Calculated properties

At the r²SCAN level, the (110) surface of GaAlO2 in Ima2 shows a γ<sub>surf</sub> of 0.51 J/m2.
According to r²SCAN, the (20-1) face of Y<sub>5</sub>Si<sub>4</sub> in P2<sub>1</sub>/c, #14 has a work function of 3.30 eV.
According to HSE06+D3, CuHgTe<sub>2</sub> in I-42d, #122 has a net spin moment of 0.00 μB/atom.
At the HSEsol level, ZrSnF<sub>6</sub> in Fm-3m, #225 shows a calculated smallest valence-to-conduction band separation at the same k-point of 5.55 eV, a calculated electronic band gap E<sub>g</sub> with SOC included of 5.48 eV, a density of 3.18 g/cc and a ΔE vs. competing phases of 49 meV per atom. As measured, ZrSnF6 (phase not stated) has a density of 4.21 g/cm³ (298 K).